DFT results

Within scalar-relativistic PBE0, an isolated neutral Al–Sc atom pair (lowest electronic state found, relative to the separate atoms) (remark: not checked against measurements) is found to have an interaction energy (1 Å apart) of 74.69 eV, an interaction energy (1.1 Å apart) of 49.22 eV, an interaction energy (1.2 Å apart) of 31.86 eV, an interaction energy (1.3 Å apart) of 20.87 eV, an interaction energy (1.4 Å apart) of 13.91 eV and an interaction energy (1.5 Å apart) of 9.429 eV.
Within HSE06, a substitutional aluminum impurity at the hafnium site in m-HfO₂ (charge +1, spin 1, about C1 symmetry, nucleus: Hf with 7 O at 2.01 to 2.29 Å, 4.08 Å from the atom with the most spin) (remark: a lower, rearranged state exists; the isotropic part lacks core polarization) is found to have a principal ¹⁷⁷Hf hyperfine value (smallest in size) of -9.48 MHz, a principal ¹⁷⁷Hf hyperfine value (middle in size) of -10.1 MHz and a principal ¹⁷⁷Hf hyperfine value (largest in size) of -10.7 MHz.
Within ωB97M-V//PBE0-D3(BJ), the gas-phase reaction Pt(CO)2 → Pt(CO) + CO (remark: not checked against measurements) is found to have a bond dissociation enthalpy at 298 K of 190.7 kJ/mol, a Gibbs energy of reaction at 298 K and 1 bar of 150 kJ/mol, a Gibbs energy of reaction at 500 K and 1 bar of 122 kJ/mol and a Gibbs energy of reaction at 700 K and 1 bar of 94 kJ/mol.
the gas-phase dissociation Sb2 → Sb + Sb (parent molecule: diantimony) was studied in B2GP-PLYP-D3(BJ)//ωB97X-D3(BJ) (remark: not checked against measurements), where its bond dissociation energy at 0 K equals 2.94 eV.
the gas-phase dissociative ionization e⁻ + Si(nPr)Cl2 → SiCl2⁺ + nPr + 2 e⁻ was studied in B2GP-PLYP-D3(BJ)//ωB97X-D3(BJ) (remark: not checked against measurements), where its thermochemical threshold energy at 0 K equals 11.44 eV.
the gas-phase dissociation MoO2EtCl → Mo(O)EtCl + O was studied in B2GP-PLYP-D3(BJ)//ωB97X-D3(BJ) (remark: not checked against measurements; a ground state's spin is unsure), where its bond dissociation energy at 0 K equals 6.72 eV.
Within HSE06+D3(BJ)//r2SCAN+rVV10, a supported W6 cluster on CH₃-modified SiO₂(101) (α-cristobalite phase, Si-CH₃ density 4.9 nm⁻²) (lowest form found, unreacted with the surface) (remark: the same calculation in r2SCAN+rVV10 missed its lab check; rests on an intact structure that is metastable against reacting with the surface) is found to have a binding energy per atom against isolated adatoms (positive if bound) of 3.83 eV, a binding energy per atom against free atoms (positive if bound) of 4.26 eV and an energy to split into adsorbed clusters of 4 and 2 atoms of 7.42 eV.
MoCl5 adsorbed on bare (001) face of TiSi₂ in the C54 structure (Strukturbericht notation) (1.57 nm² cell) was studied in RPBE//r2SCAN+rVV10 (remark: not checked against measurements; the slab has a lower form), where its molecular adsorption energy (negative if bound) equals -5.17 eV.
Within rev-vdW-DF2//r2SCAN+rVV10, the etch step (*N)2GeF2 + H2O(g) → (*N)GeF2(OH) + *NH (H2O breaking the Ge-N back bond; once the site has reacted with 1 HF; Ge in place of the reacting Si atom; the site also has a dative bond to *NH2) on NH₂/NH-terminated β-Si₃N₄(0001) (6.0 NH₂/nm², 6.0 NH/nm²) (1.50 nm² cell) (remark: not checked against measurements; other bonds change too) is found to have a reaction energy (from the separated reactants to the product, at the best site found) of -0.54 eV.
Within transition-state theory with Eckart tunneling on r2SCAN-D4//ωB97X-D3(BJ), BBr₃ + HCl → BBr₂Cl + HBr (gas-phase protonolysis) (remark: the same calculation in ωB97M-V missed its lab check on rates) is found to have a log10 of the rate constant in cm³ molecule⁻¹ s⁻¹ (100 °C, high-pressure limit) of -22.5, a log10 of the rate constant in cm³ molecule⁻¹ s⁻¹ (200 °C, high-pressure limit) of -20.5, a log10 of the rate constant in cm³ molecule⁻¹ s⁻¹ (300 °C, high-pressure limit) of -19.1 and a log10 of the rate constant in cm³ molecule⁻¹ s⁻¹ (400 °C, high-pressure limit) of -18.1.
Within DLPNO-CCSD(T)/CBS//B3LYP-D4 plus ωB97M-V/SMD solvation, the aqueous reaction CH3C(O)OOH + Si(GeH3)(SiH3)2(SiH2OH) → CH3COOH + Si(GeH3)(SiH3)2(OSiH2OH) (undissociated molecules at 1 mol/L in pure water, no explicit solvent) (remark: checked against only a few measurements) is found to have a Gibbs energy of reaction at 25 °C of -507.3 kJ/mol.
Within r2SCAN+rVV10//rev-vdW-DF2, COH* → OH* + C* on Si-terminated CoSi₂(111) (remark: not checked against measurements; the surface itself rearranges) is found to have a reaction energy (each species adsorbed separately) of -0.15 eV.
an isolated pair of neutral Ti and Xe atoms (lowest electronic state found, classical scattering by the repulsive part of the potential, by centre-of-mass energy) was studied in scalar-relativistic MP2 (remark: not checked against measurements; less sure, as one determinant describes the pair poorly), where its momentum-transfer cross section (at 100 eV) equals 4.96 Å², its momentum-transfer cross section (at 300 eV) equals 2.97 Å², its momentum-transfer cross section (at 1000 eV) equals 1.50 Å² and its momentum-transfer cross section (at 3000 eV) equals 0.764 Å².
An O atom (bonded to 3 In and 1 Ga; 2.91 Å from the defect) at interstitial H (charge -1; as a hydroxyl; nearest metals Zn at 2.4 Å, Ga at 2.9 Å, In at 2.9 Å, In at 2.9 Å and In at 3.0 Å) in amorphous indium gallium zinc oxide with an atomic ratio of In:Ga:Zn = 2:1:1 was studied in r²SCAN (remark: such values missed their lab check; a learned potential made the glass; it may ionize in a larger cell; metals trap two of the electrons, and in HSE06 such forms are almost never as stable as charge +1), where its quadrupole coupling C_Q of ¹⁷O equals 1.82 MHz and its field-gradient asymmetry η equals 0.88.
the gas-phase reaction Hf(CH3)2Cp2 + B(OH)(OSiH3)2 → Hf(OB(OSiH3)2)(CH3)Cp2 + CH4 (second reactant: a molecular model of boron's hydroxyl; surface modeled: silica) was studied in ωB97M-V//ωB97X-D3(BJ) (remark: not checked against measurements), where its reaction enthalpy at 298 K equals -184.4 kJ/mol, its Gibbs energy of reaction at 100 °C and 1 bar equals -162.4 kJ/mol, its Gibbs energy of reaction at 200 °C and 1 bar equals -155.6 kJ/mol, its Gibbs energy of reaction at 300 °C and 1 bar equals -148.5 kJ/mol and its Gibbs energy of reaction at 400 °C and 1 bar equals -141.2 kJ/mol.
Within ωB97M-V//r2SCAN+rVV10, the reaction Cl* + H* → HCl(g) (recombinative desorption; both atoms leave one Ge atom) with both atoms from the first of two neighbouring top atoms that aren't dimerised (GeH-Cl and GeH-H) on otherwise H-covered 2×1 Ge(001) under an in-plane strain of +1.5% (2.64 nm² cell) (remark: r2SCAN+rVV10 missed its lab check on barriers) is found to have an activation barrier of 2.23 eV and a reverse barrier (from the adsorbed products) of 0.78 eV.
the gas-phase reaction Ti(NiPr2)4 → Ti(NiPr2)3 + NiPr2 was studied in a collision-limit estimate on ωB97M(2)//PBE0-D3(BJ) (remark: not checked against measurements), where its log10 of an upper bound on the high-pressure rate constant in s⁻¹ (200 °C) equals -4.8, its log10 of an upper bound on the high-pressure rate constant in s⁻¹ (300 °C) equals 0.0 and its log10 of an upper bound on the high-pressure rate constant in s⁻¹ (400 °C) equals 3.3.
Within r2SCAN-D4//ωB97X-D3(BJ), the gas-phase abstraction Ir(MeCp)(cod) + OH → Ir(cyclo[CH2CH2CHCHCH2CHCHCH])(MeCp) + H2O (cod: 1,5-cyclooctadiene) (remark: the same calculation in ωB97M-V missed its lab check on activation energies) is found to have an activation enthalpy at 298 K (from separated reactants, doublet path) of -48.2 kJ/mol.
Within HSE06 on r2SCAN geometries, an O atom (bonded to 2 In, 1 Ga and 1 Zn; 3.39 Å from the defect) at interstitial H (charge -1; as a hydroxyl; nearest metals Zn at 2.4 Å, Ga at 2.4 Å, Ga at 2.5 Å, In at 2.7 Å and Zn at 2.7 Å) in a-InGaZnO₄ model prepared by cooling at 270 K/ps (remark: such values missed their lab check; a learned potential made the glass; the structure isn't a minimum in HSE06; it may ionize in a larger cell; metals trap two of the electrons, and in HSE06 such forms are almost never as stable as charge +1) is found to have a quadrupole coupling C_Q of ¹⁷O of -2.77 MHz.
Within rev-vdW-DF2, a MoSSe/MoSe₂ heterobilayer with AbA CaC stacking (MoSSe on top, S-Mo-Se from bottom to top) (sites lettered from the bottom, anions in capitals, strained to a common lattice) (remark: not checked against measurements; sensitive to the choice of valence shells) is found to have an energy relative to AbA BcB stacking of 7.58 meV per unit cell and an interlayer spacing between the facing atomic planes of 3.085 Å.
Within PBEsol ΔSCF on r2SCAN+rVV10 geometries, a Co atom (bonded to 10 C) of intact adsorbed CoCp2 on Ru(0001)-p(2×2)-O (θ = 1/4, hcp sites) (coverage 0.99 per nm²) (remark: its lab check passed, but had no case like this; its calibration, in a metal, may not carry over; less sure for a transition metal in a compound) is found to have a core-level Co 2p3/2 binding energy (from the Fermi level, calibrated to one measured line) of 779.48 eV.
Within r2SCAN+rVV10, a slab model of the orthorhombic Pca21 Hf₀.₅Zr₀.₅O₂ (101) surface (free-standing, 8 cation layers) (polar axis c, Hf and Zr in alternate planes, at +3% biaxial strain, with 1 × (OH⁻ added on the positive face and H⁺ added on the negative face) per 39 Å² cell) (remark: not checked against measurements) is found to have a spacing between cation layers 1 and 2 (counted from the polarization's positive face) of 1.329 Å, a spacing between cation layers 2 and 3 (counted from the polarization's positive face) of 1.964 Å, a spacing between cation layers 3 and 4 (counted from the polarization's positive face) of 1.713 Å, a spacing between cation layers 4 and 5 (counted from the polarization's positive face) of 1.811 Å, a spacing between cation layers 5 and 6 (counted from the polarization's positive face) of 1.730 Å and a spacing between cation layers 6 and 7 (counted from the polarization's positive face) of 1.881 Å.
Within DD-PBE0 on HSE06 geometries, a defect pair of an interstitial hydrogen atom and a vacant nitrogen site in wurtzite AlN (charge -1, spin 1/2, about C1 symmetry, nucleus: H with 2 Al at 1.64 to 1.65 Å, part of the defect, 3.28 Å from the atom with the most spin) is found to have an isotropic ¹H hyperfine coupling a of -3.63 MHz, an axial ¹H hyperfine coupling b (A∥ = a + 2b) of -2.94 MHz and a net spin on the atom (in its Voronoi cell) of 0.036 electrons.
An interstitial copper atom in hexagonal MoTe₂ was studied in r2SCAN+rVV10 with HSE06 band edges (remark: a lower state may be missing), where its highest stable charge equals 1 e and its lowest stable charge equals 0.00 e.